transition-state theory with Eckart tunneling on ωB97M-V//ωB97X-D3(BJ) run on the gas-phase abstraction Ni(EtCp)2 + OH → Ni(cyclo[C(CHCH3)CHCHCHCH])(EtCp) + H2O (remark: not checked against measurements; overstated, as the saddle lies below the reactants) finished: log10 of the rate constant in cm³ molecule⁻¹ s⁻¹ (100 °C, high-pressure limit) = -13.9, log10 of the rate constant in cm³ molecule⁻¹ s⁻¹ (200 °C, high-pressure limit) = -14.0, log10 of the rate constant in cm³ molecule⁻¹ s⁻¹ (300 °C, high-pressure limit) = -14.0, log10 of the rate constant in cm³ molecule⁻¹ s⁻¹ (400 °C, high-pressure limit) = -14.0
scalar-relativistic r2SCAN run on an isolated pair of neutral Ti and Br atoms, lowest electronic state found, spin-unrestricted finished: expectation value of S² (1.2 Å apart) = 8.76, expectation value of S² (1.3 Å apart) = 1.21, expectation value of S² (1.4 Å apart) = 1.07, expectation value of S² (1.5 Å apart) = 1.03, expectation value of S² (1.6 Å apart) = 1.07, expectation value of S² (1.8 Å apart) = 1.21
r2SCAN+rVV10 run on ZnEt2 adsorbed on bare bixbyite Y2O3(111), associative (non-dissociative) adsorption at 0.52 nm⁻² finished: net Bader charge on the adsorbate = -0.14 e, vacuum level shift on adsorption = -0.08 eV
r2SCAN run on amorphous In-Zn oxide (In:Zn = 1:2), O atom (bonded to 2 In and 2 Zn; 2.98 Å from the defect) at interstitial H (charge +1; as a hydroxyl; nearest metals Zn at 2.4 Å, Zn at 2.6 Å, Zn at 2.6 Å, In at 2.7 Å and In at 2.8 Å) (remark: not checked against measurements; a learned potential made the glass; without the cell's charged background, about 0.2 eV higher per unit of positive charge; with the core hole its sign may differ) finished: initial-state O 1s binding-energy shift (relative to its element's mean in the defect-free film) = 0.29 eV, initial-state O 1s binding-energy shift (relative to the same atom without the defect) = -0.05 eV
HSE06 on r2SCAN geometries run on amorphous InGaZnO4 generated with a cooling rate of 270 K/ps, H atom (of a hydroxyl; nearest O at 1.017 and 1.56 Å; its O has Ga at 1.89 Å (which has 4 O), Zn at 2.00 Å (4 O), In at 2.48 Å (6 O)) at interstitial H (charge +1; as a hydroxyl; nearest metals Zn at 2.4 Å, In at 2.6 Å, Ga at 2.6 Å, In at 2.8 Å and In at 2.9 Å) (remark: such values missed their lab check, which had only other elements; a learned potential made the glass) finished: quadrupole coupling C_Q of ²H = 0.156 MHz, field-gradient asymmetry η = 0.04
a collision-limit estimate on r2SCAN-D4//PBE0-D3(BJ) run on gas-phase reaction [Ag(OH)]2 → 2 Ag(OH) (remark: not checked against measurements) finished: log10 of an upper bound on the high-pressure rate constant in s⁻¹ (200 °C) = -1.2, log10 of an upper bound on the high-pressure rate constant in s⁻¹ (300 °C) = 2.0, log10 of an upper bound on the high-pressure rate constant in s⁻¹ (400 °C) = 4.3
LC-ωPBE-D3(BJ)/SMD//B3LYP-D4 with no outer waters run on aqueous conversion of [WO2(H3SiO4)(OH)(H2O)2] (distorted octahedral, singlet, ligand bound by 1 O, protonated at O ×3) to [WO2(H3SiO4)(OH)(H2O)] (trigonal bipyramidal, singlet, ligand bound by 1 O, protonated at O ×3), balanced by liquid water; ligand, in any protonation state: silicate (remark: not checked against measurements) finished: standard Gibbs energy change at 25 °C = 11.1 kJ/mol
LAK on r2SCAN geometries run on amorphous In-Ga-Zn oxide (In:Ga:Zn = 1:2:1), Ga atom (bonded to 4 O; 2.54 Å from the defect) at interstitial H (charge +1; as a hydroxyl; nearest metals In at 2.5 Å, Ga at 2.5 Å, In at 2.6 Å, Ga at 3.0 Å and Ga at 3.0 Å) (remark: such values missed their lab check; a learned potential made the glass; includes a lasting rearrangement of the glass) finished: quadrupole coupling C_Q of ⁷¹Ga = -20.2 MHz
r2SCAN-D4//ωB97X-D3(BJ) run on reaction GaH3(C2H4)(g) + e⁻ → GaH3⁻(g) + C2H4(g) (remark: not checked against measurements) finished: thermochemical threshold energy at 0 K = -0.04 eV
HSE06 on r2SCAN+rVV10 geometries run on Pca2_1 HfO2 (101) slab in vacuum (8 cation layers), P ∥ c, 1 × (O → 2 F) per face, 36 Å² cell (remark: not checked against measurements; it may have no barrier to the lower form; only metastable; the k-mesh can miss a band edge) finished: ionisation energy (polarization's positive face) = 7.08 eV, ionisation energy (polarization's negative face) = 9.55 eV, electron affinity (polarization's positive face) = 2.65 eV, electron affinity (polarization's negative face) = 5.13 eV, calculated band gap (counting any surface states) = 4.42 eV
r2SCAN run on Ga,Nb-codoped polar orthorhombic HfO2 (Pca2₁) with 12.5% Ga and 12.5% Nb on the cation sites, fully relaxed Hf24Ga4Nb4O64 supercell, one special quasi-random structure (remark: not checked against measurements) finished: calculated band gap (counting any defect levels) = 3.48 eV
rev-vdW-DF2 run on atomic C adsorbed on Rh(111) precovered with 5.0 CH3C per nm², 1.01 nm² cell (remark: this method missed its lab check on clean surfaces) finished: formation energy (against CH4(g) and H2(g)) = 1.54 eV, change in adsorption energy from the clean surface (positive if weaker) = 0.14 eV
r2SCAN+rVV10//rev-vdW-DF2 run on CH3CH(CH3)NCHCH3 on the Ni/Si-terminated (111) surface of NiSi (remark: the same calculation in rev-vdW-DF2 missed its lab check on binding energies) finished: harmonic free energy of adsorption at 10 Pa (200 °C) = -0.96 eV, harmonic free energy of adsorption at 10 Pa (300 °C) = -0.66 eV, harmonic free energy of adsorption at 10 Pa (400 °C) = -0.36 eV
LDA run on wz-AlN with a cation-site B concentration of 8.33%, (0001) film, +3% biaxial strain, one Al44B4N48 SQS, single-domain (remark: not checked against measurements) finished: elastic constant C11 = 355 GPa, elastic constant C12 = 105 GPa, elastic constant C13 = 116 GPa, elastic constant C33 = 290 GPa, elastic constant C44 = 131 GPa
PBEsol on r2SCAN geometries run on Cu (Fm-3m), P on Cu's site at the coherent twin boundary on (111) (remark: not checked against measurements) finished: segregation energy (on the site nearest the fault plane, negative if bound) = -0.081 eV
RPBE//rev-vdW-DF2 run on reaction HCOOH* → HCO* + OH* on Mo(110) precovered with 1.7 PhEt per nm², 1.75 nm² cell, PhEt: ethylbenzene (remark: the search may have missed a lower arrangement of the layer; any barrier to entering the layer is left out) finished: energy of the transition state relative to the gas-phase reactant = -0.10 eV
RPBE//rev-vdW-DF2 run on reaction Ni(CH2CHCH)(Cp)* → Ni(Cp)* + CH2CHCH* on Ni-terminated δ-Ni2Si(100) (axes b < a < c) finished: activation barrier from the adsorbed reactant = 0.35 eV
ωB97X-D3(BJ) run on gaseous ReH2⁺, quintet, cation of: rhenium dihydride finished: harmonic wavenumber (mode 1 of 3 in ascending order) = 395 cm-1, harmonic wavenumber (mode 2 of 3 in ascending order) = 2176 cm-1, harmonic wavenumber (mode 3 of 3 in ascending order) = 2199 cm-1
HSE06-D3(BJ)//r2SCAN+rVV10 run on c(4×4)β reconstruction of clean GaAs(001), reaction Al(CH3)3(g) → Al(CH3)2* + CH3* (dissociative adsorption) at the two atoms of one dimer (bare As and bare As), at the center dimer of a dimer block, 1.28 nm² supercell (remark: r2SCAN+rVV10 missed its lab check on barriers) finished: activation barrier (from the adsorbed state) = 1.41 eV, transition-state energy (relative to the separated reactants) = 0.58 eV, reverse barrier = 1.99 eV, overall barrier (largest rise from any state to a later one) = 1.41 eV
transition-state theory on optB88-vdW//r2SCAN+rVV10 run on amorphous Ta2O5 with 4.7 OH per nm², reaction [C6H6N]* + MoCl5 → Cl* + [C6H6N]MoCl4* at a full inhibitor layer of aniline (bound by aniline + OH* → C6H6N* + H2O; 3.9 per nm²), 1.27 nm² cell, gas at 10 Pa (remark: not checked against measurements; from a constrained structure, not a true saddle; its electronic state is in doubt; one patch of a glass that a learned potential made; the adsorbed precursor is ionized, so this holds only at about one per cell; the slab has a lower form; the top may be a constrained point on the way into the layer; with estimated vibrations) finished: Arrhenius activation energy of the reaction from the adsorbed state (400 °C) = 0.71 eV, log10 of the rate constant of the reaction from the adsorbed state in s⁻¹ (400 °C) = 7.4, log10 of the forward rate per site in s⁻¹, ignoring the reverse reaction (400 °C) = 1.2
PBE0-D3(BJ)/SMD//B3LYP-D4 with 12 explicit outer waters run on formation of [SnCl3(OH)(H2O)2] and H2O from [SnCl2(OH)2(H2O)2], Cl⁻ and H⁺ in aqueous solution (remark: not checked against measurements, and ωB97M-V/SMD's mean absolute error on binding constants is 1.8 log units) finished: log10 of the equilibrium constant at 25 °C = 3.7
B2GP-PLYP-D3(BJ)//ωB97X-D3(BJ) run on gas-phase dissociative ionization e⁻ + Ga(OiPr) → Ga + OiPr⁺ (rearranged) + 2 e⁻ (remark: not checked against measurements) finished: thermochemical threshold energy at 0 K = 9.85 eV
PBEsol ΔSCF on r2SCAN geometries run on α-alumina (R-3c), Mg replacing Al (Mg_Al), charge -1, atom: Al with 6 O at 1.89 to 1.93 Å, 2.7 Å from the defect (remark: such values missed their lab check, which had only other elements) finished: core-level Al 2p binding-energy shift (relative to the perfect crystal) = -0.55 eV
PBE0-D3(BJ)//ωB97X-D3(BJ) run on gas-phase dissociative ionization e⁻ + nPrOH → C2H5⁺ + CH2OH + 2 e⁻, parent molecule: 1-propanol finished: thermochemical threshold energy at 0 K = 11.63 eV
HSE06 on r2SCAN+rVV10 geometries run on rs-GaN with 12.5 cation% Ca and 12.5 cation% Ti, fully relaxed Ga36Ca6Ti6N48 supercell, one special quasi-random structure (remark: the same calculation in r2SCAN+rVV10 missed its lab check) finished: energy relative to the wurtzite phase = 562.0 meV per formula unit
CCSD(T)//PBE0-D3(BJ) run on gas-phase reaction Si(iBu)Cl3 → SiHCl3 + Me2C=CH2 (remark: not checked against measurements) finished: activation enthalpy at 298 K (one step) = 296.3 kJ/mol
ωB97M-V//ωB97X-D3(BJ) run on product complex for the gas-phase protonolysis reaction Ir(CH2CHCH2)(CO)3 + HCOOH → Ir(HCOO)(CO)3 + CH3CHCH2, S = 0 (remark: not checked against measurements) finished: enthalpy at 298 K relative to the separated reactants = -63.3 kJ/mol
PBEsol ΔSCF on r2SCAN+rVV10 geometries run on OH-terminated α-cristobalite SiO2(101) bearing 4.9 single Si–OH groups per square nanometer, O atom (in C2HO3Ru; bonded to C; one of 2 alike) of the adsorbed product of the step O-Ru(C5H5)(CO)2* + H2O → O-Ru(OH)(CO)2* + CpH (earlier: RuCpEt(CO)2 binds at O-H and loses Et as C2H6), coverage 0.61 × 10¹⁴ cm⁻² (remark: not checked against measurements; the product may have lower forms) finished: core-level O 1s binding-energy shift (relative to O bonded to C in gaseous RuCpEt(CO)2) = 1.12 eV
r2SCAN+rVV10 run on self-standing TiO2(100) film of 6 cationic layers derived from the bulk brookite structure, orientation given for a 9.2 × 5.4 × 5.1 Å bulk cell, each surface with 1 NH in place of 1 O per 28 Å² (remark: not checked against measurements; sensitive to the arrangement of H) finished: magnitude of the difference between its faces' vacuum levels = 0.01 eV, change in ionisation energy from the bare film (from the bulk band edge, mean of both faces) = -1.06 eV
PBE0-D3(BJ)//ωB97X-D3(BJ) run on the gas-phase dissociative ionization e⁻ + WO2Et2 → WO2Et + C2H5⁺ + 2 e⁻ (remark: not checked against measurements) finished: thermochemical threshold energy at 0 K = 11.30 eV
ωB97X-D3(BJ) run on gaseous MnCp, name: (cyclopentadienyl)manganese finished: zero-point energy = 2.274 eV
r2SCAN-D4/SMD//B3LYP-D4 run on reaction of water with Ge(GeH3)(OH)2-H (a cluster model for germanium) that breaks the Ge-H bond in aqueous solution, extra explicit H2O: 3, medium: pure water, mechanism: associative (remark: this method missed its lab check; ωB97M-V's barriers for Ge and SiGe are far above those from measured etch rates) finished: Gibbs energy barrier at 25 °C (largest rise from the reactants or any minimum reached first) = 117.2 kJ/mol, log10 of the Eyring rate per bond in s⁻¹ (25 °C, in pure water) = -7.7